1. HNMe2 adsorbed on α-quartz SiO2(0001) with 9.7 geminal silanols per nm², coverage 0.70 per nm², intact: r2SCAN+rVV10 minimum N-H distance between adsorbate N and surface H 1.18 angstrom, N-H(ads)···O hydrogen bond length (shortest, H···O) 1.31 angstrom, largest change in C-N bond length on adsorption 0.019 angstrom, largest change in N-H bond length on adsorption 0.015 angstrom, largest change in C-H bond length on adsorption -0.012 angstrom